First-principles data

formula & case & theory & remark & result \\
\hline
gaseous PtF⁺ & triplet, cation of: platinum monofluoride & ωB97X-D3(BJ) & a ground state's spin is unsure & Pt-F distance 1.827 Å \\
product complex for the gas-phase ligand-exchange reaction PtF6 + Al(CH3)3 → Pt(CH3)F5 + Al(CH3)2F & triplet electronic state & ωB97X-D3(BJ) & - & Pt-F distance (bond that the reaction breaks) 3.94 Å; Pt-F Mayer bond order (bond that the reaction breaks) 0.00; Al-C distance (bond that the reaction breaks) 3.48 Å; Al-C Mayer bond order (bond that the reaction breaks) 0.00; Pt-C distance (bond that the reaction forms) 2.04 Å; Pt-C Mayer bond order (bond that the reaction forms) 0.94 \\
gaseous PtF4⁻ & doublet, anion of: platinum tetrafluoride & ωB97X-D3(BJ) & - & Pt-F distance (center to ligand) 1.905 Å; smallest F-Pt-F angle 90 degrees; largest F-Pt-F angle 180 degrees \\